First-principles data

MgO$_{8}$P$_{2}$Sn (No. 12) was studied in LDA (remark: doubtful: it includes the strain energy of another functional's geometry), where its enthalpy of formation equals -2.5 eV atom⁻¹. Y2ZnIn (Imm2) was studied in AM05 (remark: doubtful: it includes the strain energy of another functional's geometry), where its enthalpy of formation equals -0.4 eV atom⁻¹. Within r2SCAN, C$_{8}$H$_{7}$NO$_{2}$ (No. 4) (remark: doubtful: it includes the strain energy of another functional's geometry) is found to have an enthalpy of formation of -0.3 eV atom⁻¹. Hg$_{8}$SeTe$_{7}$ (No. 25) was studied in SCAN+rVV10, where its enthalpy of formation equals -0.1 eV atom⁻¹. Within PBEsol, Ti3NbRu2 (P4/mmm) is found to have an enthalpy of formation of -0.5 eV atom⁻¹. Within PET-OMat-S (machine-learned potential), WRh3 (P63/mmc) is found to have an enthalpy of formation of -0.3 eV atom⁻¹. H$_{4}$IN phase III was studied in rev-vdW-DF2, where its enthalpy of formation equals -0.5 eV atom⁻¹. When H4IN (Fm-3m) is measured, the formation enthalpy is -201.4 kJ/mol (298 K). CCaFO$_{3}$Rb (No. 187) was studied in r2SCAN, where its enthalpy of formation equals -2.6 eV atom⁻¹. CoScSi$_{2}$Ta (No. 12) was studied in PET-OMat-S (machine-learned potential), where its enthalpy of formation equals -0.7 eV atom⁻¹. Within SCAN, Ba$_{3}$GeHfO$_{7}$ (No. 107) (remark: doubtful: it includes the strain energy of another functional's geometry) is found to have an enthalpy of formation of -3.1 eV atom⁻¹. HfPt$_{2}$SnTe$_{8}$ (No. 12) was studied in r2SCAN+rVV10, where its enthalpy of formation equals -0.5 eV atom⁻¹. BaN$_{2}$Si (No. 122) was studied in PBEsol+D3(BJ), where its enthalpy of formation equals -1.5 eV atom⁻¹. CdCl$_{2}$Mg (No. 194) was studied in PET-OMat-S (machine-learned potential) (remark: doubtful: it includes the strain energy of another functional's geometry), where its enthalpy of formation equals -1.4 eV atom⁻¹. NPRu (No. 8) was studied in PET-OMat-S (machine-learned potential), where its enthalpy of formation equals -0.2 eV atom⁻¹. Within LDA, Cu$_{7}$Nb (No. 225) (remark: doubtful: it includes the strain energy of another functional's geometry) is found to have an enthalpy of formation of 0.3 eV atom⁻¹. C$_{4}$MoTi$_{3}$ (No. 139) was studied in HSE06, where its enthalpy of formation equals -0.8 eV atom⁻¹.